Q: What does r2SCAN+rVV10 give for N2 adsorbed on bare NiAl(110) (coverage 1.08 per nm², intact)?
A: The E_def,surf is 0.28 eV, the distortion energy of the adsorbate, E_dist,ads is 0.02 eV, the interaction energy of the deformed adsorbate and surface is -0.51 eV, the nonlocal dispersion contribution to the adsorption energy is -0.12 eV, the change in zero-point energy upon adsorption is 0.06 eV and the ω_max of the adsorbate (harmonic) is 2242 1/cm.

Task: estimate the vdW-DF2 result for SiH(NMe2)3 adsorbed on Ru(0001), with a quarter layer of O in hcp hollows (2×2) (undissociated, 0.99 molecules/nm²) (remark: at best metastable, as a reacted form is lower in r2SCAN+rVV10).
Answer: shortest H-Ru bond length between adsorbate and surface 1.95 Å

Task: estimate the B3LYP-D4/C-PCM result for the second transition state in the aqueous cleavage of the Si-O bond of Si(OH)F2-OH by HF with H3O⁺ (3 further explicit waters, etchant at 1 mol/L, its parts already together, associative path; at this point: H transfer).
Answer: Si-O bond distance (bond to the leaving group) 1.688 Å and magnitude of the imaginary wavenumber 333 1/cm

Q: What does B2GP-PLYP-D3(BJ)//ωB97X-D3(BJ) give for the reaction BH₃(NH₃)(g) + e⁻ → BH₃(g) + NH₃⁺(g) + 2e⁻ (remark: not checked against measurements)?
A: The thermochemical threshold Eth(0 K) is 11.14 eV.

Q: What does r2SCAN+rVV10 give for the reaction Si2H6(g) → SiH3* + SiH3* (dissociative adsorption; SiH3 goes to the C atom and SiH3 to the Si atom) at an atom of a step's edge and a top atom bonded to it (bare Si and bare C) on H-precovered 4H-SiC(000-1) surface with bilayer steps, bare only where the reaction needs open sites (periodic surface cell, 2.62 nm²) (remark: this method missed its lab check on barriers; other bonds change too; the product isn't quite the equation's)?
A: The activation energy of the reverse reaction is 0.94 eV.

Task: estimate the rev-vdW-DF2 result for the dissociation step C2_ads → 2 C_ads on Rh(111).
Answer: C–C distance at the transition state (breaking bond) 2.29 Å, rigid-slab imaginary frequency at the first-order saddle point, given as a positive number 225 1/cm, net Bader charge of the adsorbate at the transition state -0.63 e and ZPVE correction to the forward barrier height -0.03 eV

Q: What does harmonic transition-state theory on r2SCAN+rVV10//rev-vdW-DF2 give for the elementary step SiH₃SiH₂SiH₂* + * → SiH₂SiH₂* + SiH₃* on Si-terminated TaSi₂(10-12) (remark: the same calculation in rev-vdW-DF2 missed its lab check on barriers)?
A: The log10 k_fwd (s⁻¹) at 200 °C is 9.9, the log10 k_fwd (s⁻¹) at 300 °C is 10.4 and the log10 k_fwd (s⁻¹) at 400 °C is 10.8.

Task: estimate the HISS + transition-state theory with a kT/h prefactor result for host-network oxygen near the interface of a-InGaZnO₄ covered by a-Al₂O₃ (3.2 Å into the amorphous Al2O3 from interface 1, total charge +1, reaction: O-H → H on another O, sought towards the channel's middle) (remark: one path at one site in one model; the products have a lower arrangement; not checked against measurements).
Answer: log10(k_reverse [s⁻¹]) at 125 °C, incl. ZPE 5.4 and log10(k_reverse [s⁻¹]) at 400 °C, incl. ZPE 8.7

Task: estimate the DD-r2SCAN result for a native O interstitial next to Si on the Hf site in m-HfO₂ (ground-state configuration in each charge state) (remark: not checked against measurements).
Answer: Ω_rel at q = 0 6.4 Å^3, rate of change of formation energy with (001) in-plane biaxial tensile strain at charge 0 37 meV/% and formation energy change per unit tensile strain under [100] uniaxial stress, defect charge 0 17 meV/%

Task: estimate the harmonic transition-state theory on r2SCAN+rVV10//rev-vdW-DF2 result for the elementary step CH₃NH* → CH₃N* + H* at the N/Ti-terminated (100) surface of TiN (remark: the same calculation in rev-vdW-DF2 missed its lab check on barriers).
Answer: log10 k_fwd (s⁻¹) at 200 °C -2.3, log10 k_fwd (s⁻¹) at 300 °C 0.4, log10 k_fwd (s⁻¹) at 400 °C 2.3 and log10 kb (s⁻¹ per site, unit coverages) at 300 °C 6.7

Task: estimate the rev-vdW-DF2 result for the band of the antisymmetric Si-Cl stretch of Cl bonded to Si (one mode per cell) at the reacting site after the step Si-H* + Si(nPr)Cl3 → Si-Si(nPr)Cl2* + HCl on hydrogen-terminated silicon (100)-(2×1) with one hydrogen atom at each end of every dimer (supercell cross-section 1.2 nm²) (remark: the product may have lower forms).
Answer: mean bond length ⟨r⟩ of the stretching bonds 2.087 Å

Task: estimate the LAK on r2SCAN geometries result for an O atom (bonded to 1 In and 2 Ga; to 2 In and 2 Ga without the defect; 2.96 Å from the defect) at an O vacancy holding one H (charge +1; as H on metal; the missing O was bonded to 1 In and 2 Ga; nearest metals Ga at 1.8 Å, Ga at 2.2 Å, In at 2.5 Å, Ga at 2.8 Å and In at 3.6 Å) in amorphous ternary oxide containing indium and gallium in a mole ratio of 1 to 1 (remark: such values missed their lab check; a learned potential made the glass).
Answer: ¹⁷O quadrupolar coupling constant C_Q 4.79 MHz

Task: estimate the harmonic transition-state theory on optB88-vdW//rev-vdW-DF2 result for the reaction Mo(N(CH3)2)* → Mo(CH3NCH2)* + H* on Si-terminated hexagonal MoSi2(10-11) (remark: the same calculation in rev-vdW-DF2 missed its lab check on barriers; the surface itself rearranges; the barrier may be too low, as DFT didn't follow the whole path).
Answer: log10 k_fwd (s⁻¹) at 200 °C 5.3, log10 k_fwd (s⁻¹) at 300 °C 6.6, log10 k_fwd (s⁻¹) at 400 °C 7.5 and log10 kb (s⁻¹ per site, unit coverages) at 300 °C 8.6

Task: estimate the rev-vdW-DF2 on r2SCAN+rVV10 geometries result for one O2 molecule on free-standing monolayer 1H-WS2 with two S vacancies, one in each face and as close as they can be (remark: r2SCAN+rVV10 missed its lab check on the few such cases measured; the molecule can also react with the sheet).
Answer: physisorption energy E_phys (negative if exothermic) -0.159 eV

Q: What does ωB97X-D3(BJ) give for the bimolecular oxidative-addition reaction between Ir(CH₂CHCH₂)(CO)₂(g) and H₂(g) producing IrH₂(CH₂CHCH₂)(CO)₂(g)?
A: The Hirshfeld charge q_Ir in reactant 1 is 0.00 e, the reacting H–H bond distance in reactant 2 is 0.76 Å and the H-H Mayer bond order (reacting bond, second reactant) is 1.00.

Q: What does rev-vdW-DF2 give for the reaction Ru(acac)2(CO)* → Ru(acac)(CO)* + acac* on Al-terminated RuAl(100) (acac: acetylacetonate) (remark: this method puts whole depositions too far uphill)?
A: The energy of reaction with all species adsorbed separately is -0.20 eV.